Simulation summary

According to DFT (r2SCAN), monoclinic As$_4$CoFe$_3$ [Pm] has a Fe–As nearest-neighbor distance of 2.34 Å and a Co–As nearest-neighbor distance of 2.35 Å.

According to DFT (r2SCAN), monoclinic In$_3$Li$_4$O$_{24}$ScSi$_8$ [P2] has an energy above the convex hull of 1 meV atom⁻¹, a cohesion energy of 5.86 eV atom⁻¹ and a density of 3.80 g/cm3.

According to r2SCAN+rVV10, C4H12CaO10 [P-1] has an elastic modulus c$_{45}$ of -2.6 GPa, an elastic modulus c$_{46}$ of 4.7 GPa and an elastic modulus c$_{56}$ of -3.3 GPa.

At the hybrid DFT (HSE06) level, BaMg2P2 [Fddd] shows a calculated energy band gap of 1.58 eV.

At the DFT (r2SCAN) level, orthorhombic LaMg$_4$Pd$_2$ [Cmmm] shows an average Bader volume of La of 24.0 Å^3, an average Bader volume of Mg of 12.2 Å^3 and an average Bader volume of Pd of 40.0 Å^3.

According to r2SCAN+rVV10, triclinic C$_{20}$H$_{24}$CoN$_{14}$O$_4$ [P$\bar{1}$] has a valence-band separation E$_{v1}$ − E$_{v2}$ within the VBM spin channel of 0.10 eV and an absolute energy difference between the majority- and minority-spin VBMs of 0.24 eV.

At the r2SCAN+U level, tetragonal Ge$_2$MnO$_6$ [P4$_2$/mnm] shows an in-plane (ab) electron effective mass of 0.51 m_e and a c-axis electron effective mass of 32 m_e.

At the DFT (r2SCAN) level, ScZrAu2Ga2 [P-6m2] shows a Fermi-level DOS projected onto Sc 3d orbitals (per eV per Sc atom) of 1.17, a Fermi-level DOS projected onto Zr 4d orbitals (per eV per Zr atom) of 1.29, a Fermi-level DOS projected onto Au 5d orbitals (per eV per Au atom) of 0.096, a Fermi-level DOS projected onto Ga 4s orbitals (per eV per Ga atom) of 0.036 and a Fermi-level DOS projected onto Ga 4p orbitals (per eV per Ga atom) of 0.28.

According to DFT (r2SCAN), monoclinic InZn [P2$_1$/m] has an atomic volume of 20.8 Å³/atom.

According to DFT (r2SCAN), monoclinic Ag$_2$Au$_8$Nb [C2/m] has a shortest Au–Au distance of 2.86 Å, a Nb–Au nearest-neighbor distance of 2.87 Å and an Ag–Au nearest-neighbor distance of 2.88 Å.

At the r2SCAN + spin-orbit coupling level, CaGa2O4 [P21/c] shows a VB spin splitting of 0.00 meV, a coefficient α of the SOC-induced valence-band spin splitting of 0.00 eV Å, a spin-splitting energy ΔE (CB) of 0.00 meV and a spin-splitting parameter α of the conduction band of 0.00 eV Å.

At the r2SCAN+U+rVV10 level, monoclinic Ca$_2$Cl$_8$FePb [P2/m] shows a total magnetic moment per atom of 0.00 μB/atom.

According to r2SCAN+rVV10, monoclinic C$_9$H$_{16}$O$_5$S [P2$_1$] has an average Bader volume of C of 7.0 Å^3, an average Bader volume of H of 5.7 Å^3, an average Bader volume of O of 14.0 Å^3 and an average Bader volume of S of 29.5 Å^3.

At the DFT (r2SCAN) level, monoclinic Al$_2$Si$_4$W$_3$ [C2] shows a Fermi-level DOS projected onto W 5d orbitals (per eV per W atom) of 0.87, a Fermi-level DOS projected onto Al 3p orbitals (per eV per Al atom) of 0.098 and a Fermi-level DOS projected onto Si 3p orbitals (per eV per Si atom) of 0.082.

At the r2SCAN+U+rVV10 level, CsMn2SnCl8 [P-3] shows an energy above the convex hull of 133 meV atom⁻¹, a density of 3.21 g/cm3 and a formation energy with SOC of -1.503 eV atom⁻¹.

At the DFT (r2SCAN) level, hexagonal Ga$_3$Pd$_2$PtZr$_3$ [P$\bar{6}$] shows a Fermi-level DOS projected onto Zr 4d orbitals (per eV per Zr atom) of 0.69, a Fermi-level DOS projected onto Pd 4d orbitals (per eV per Pd atom) of 0.14, a Fermi-level DOS projected onto Pt 5d orbitals (per eV per Pt atom) of 0.18, a Fermi-level DOS projected onto Ga 4s orbitals (per eV per Ga atom) of 0.021 and a Fermi-level DOS projected onto Ga 4p orbitals (per eV per Ga atom) of 0.20.

At the r2SCAN+rVV10 level, monoclinic K$_2$Te$_4$UY [P2/m] shows an electron density-of-states effective mass of 0.91 m_e, an effective conduction band density of states (300 K) of 2.2e+19 cm⁻³, a spacing of the two lowest conduction bands in the spin channel of the CBM of 0.02 eV, an effective mass (holes) of 3.1 m_e, a m$_{dh}$* of 5.5 m_e and a 300 K effective density of valence-band states N$_V$ of 3.2e+20 cm⁻³.

At the r2SCAN+rVV10 level, monoclinic Rb$_2$Se$_6$SnU$_2$ [C2/m] shows an average Bader volume of Rb of 29.5 Å^3, an average Bader volume of U of 21.1 Å^3, an average Bader volume of Sn of 24.3 Å^3 and an average Bader volume of Se of 38.0 Å^3.

According to r2SCAN+rVV10, monoclinic O$_7$STeTh [P2$_1$/c] has an elastic modulus c$_{46}$ of -8.1 GPa.

At the DFT (r2SCAN) level, orthorhombic Sc$_4$Se$_5$Y [Immm] shows an elastic modulus c$_{44}$ of 24.1 GPa, an elastic modulus c$_{55}$ of 91.0 GPa and an elastic modulus c$_{66}$ of 25.0 GPa.

According to DFT (r2SCAN), monoclinic Au$_7$CaIn$_2$Si$_2$ [C2/m] has a C$_{abs}$/V of a small sphere in water (400–700 nm) of 18 μm²/μm³ and a C$_{abs}$/V of a small sphere in water (700–1350 nm) of 4.7 μm²/μm³.

At the r2SCAN+U level, monoclinic CrO$_8$P$_2$Sn [P2$_1$/m] shows a m$_e$* along b of 0.41 m_e, an effective mass m$_n$* for electrons 8° away from [10$\bar{1}$] of 0.81 m_e and an effective mass m$_n$* for electrons 29° away from [101] of 0.95 m_e.

According to DFT (r2SCAN), tetragonal AgRhTi$_4$ [P4/mmm] has a Ti–Rh nearest-neighbor distance of 2.67 Å, a shortest Ti–Ti distance of 2.79 Å and a Ti–Ag nearest-neighbor distance of 2.89 Å.

At the r2SCAN+rVV10 level, C16H12Ca3N2O16 [P-1] shows an energy above the convex hull of 135 meV atom⁻¹, a cohesion energy of 5.44 eV atom⁻¹ and a density of 1.94 g/cm3.